(110) Ruddlesden-Popper MnCa₂O₄ surface (No. 142), O-terminated, with Ca₄Mn₂O₆ beneath, from the bulk band edges by HSE06 -> ionization potential (IP) 6.07 eV
KBiSe2 (R-3m), (10-11) surface, ending in half a plane of K over Se, from the bulk band edges by r2SCAN+rVV10 -> ionization potential (IP) 4.45 eV
Ag2GeO3 (Cmc21), (110) surface, ending in Ag over O, from the bulk band edges by HSE06 -> ionization potential (IP) 7.05 eV
(101̄) monoclinic LiIO₄ surface (No. 14), terminated by half a layer of O, with half a layer of O, O, O, I, 2 Li, I, O, O, 2 O, 2 O and O beneath, from the bulk band edges by r²SCAN -> ionization potential (IP) 9.36 eV